Relaxed structures from a DFT study of these cases:
- solid Bi(O2CCF3)3; molecules joined by long bonds
- gaseous Bi(O2CCF3)3

They can include metastable forms, forms that only their symmetry keeps from distorting, and reference structures, such as a clean host or a free molecule. Many lattices were held, and may come from another functional.

The crystal (Bi(O2CCF3)3), relaxed in rev-vdW-DF2 with the lattice free:
{"group": "P2_1/c", "cell": {"a": 8.749, "b": 8.604, "c": 15.371, "beta": 90.39}, "sites": [["Bi", "4e", 0.4517, 0.2076, 0.7813], ["C", "4e", 0.106, 0.6556, 0.2434], ["C", "4e", 0.233, 0.0977, 0.0328], ["C", "4e", 0.2339, 0.5339, 0.2589], ["C", "4e", 0.302, 0.5893, 0.9792], ["C", "4e", 0.3177, 0.1056, 0.122], ["C", "4e", 0.3484, 0.5575, 0.8829], ["F", "4e", 0.0119, 0.088, 0.2999], ["F", "4e", 0.054, 0.7106, 0.3203], ["F", "4e", 0.1373, 0.2172, 0.0183], ["F", "4e", 0.1485, 0.605, 0.9855], ["F", "4e", 0.1539, 0.5365, 0.5252], ["F", "4e", 0.1566, 0.7226, 0.6955], ["F", "4e", 0.3432, 0.0991, 0.9695], ["F", "4e", 0.3459, 0.0308, 0.5314], ["F", "4e", 0.369, 0.7199, 0.0111], ["O", "4e", 0.2018, 0.0831, 0.8038], ["O", "4e", 0.2991, 0.2301, 0.1654], ["O", "4e", 0.3339, 0.0802, 0.358], ["O", "4e", 0.3646, 0.5539, 0.2235], ["O", "4e", 0.3918, 0.6765, 0.8411], ["O", "4e", 0.3985, 0.5092, 0.6406]]}

A free molecule (1 Bi, 6 C, 9 F and 6 O atoms), relaxed in rev-vdW-DF2:
22
pbc="F F F"
O 0.815 -2.386 1.464
O -1.683 -1.257 -1.994
F 2.856 -0.179 3.264
F 2.912 -2.371 3.214
F 3.687 -1.215 1.51
F 1.392 -1.47 -3.722
F -0.589 -2.139 -4.386
F -0.149 0.012 -4.231
F -2.605 3.585 -0.3
F -2.753 3.573 1.89
F -0.798 3.856 0.93
O 0.798 -0.151 1.514
O 0.421 -1.032 -1.272
O -2.046 0.971 1.825
O -1.172 1.205 -0.22
C 1.337 -1.292 1.774
C -0.453 -1.175 -2.207
C -1.733 1.676 0.842
C 2.721 -1.262 2.467
C 0.07 -1.203 -3.664
C -1.986 3.204 0.845
Bi -1.041 -0.948 0.457

A free molecule (1 Bi, 6 C, 9 F and 6 O atoms), relaxed in rev-vdW-DF2:
22
pbc="F F F"
O -0.744 2.28 -0.722
O -2.505 0.239 0.933
F 2.22 2.881 0.66
F 0.496 4.241 0.65
F 0.719 2.775 2.269
F -3.441 -2.652 2.372
F -1.764 -1.765 3.491
F -3.624 -0.633 3.214
F 2.388 -2.615 -3.472
F 3.223 -0.591 -3.641
F 3.51 -1.739 -1.791
O 0.381 0.705 0.385
O -1.406 -1.686 0.65
O 0.944 0.263 -2.506
O 0.669 -1.673 -1.424
C 0.104 1.94 0.128
C -2.196 -0.92 1.308
C 1.323 -0.897 -2.208
C 0.897 2.99 0.942
C -2.773 -1.496 2.625
C 2.639 -1.464 -2.795
Bi -1.06 -0.181 -1.069
